Calculations on an O atom (bonded to 2 In, 1 Ga and 1 Zn; 3.95 Å from the defect) at interstitial H (charge -1; as H on metal; nearest metals Zn at 1.7 Å, In at 1.8 Å, In at 2.8 Å, Ga at 3.3 Å and Zn at 3.5 Å) in amorphous phase of InGaZnO4 (3 K/ps quench) with HSE06 on r²SCAN geometries (remark: such values missed their lab check; a learned potential made the glass; usually not the lowest form at this charge) yield a NQCC C_Q for ¹⁷O of -3.05 MHz.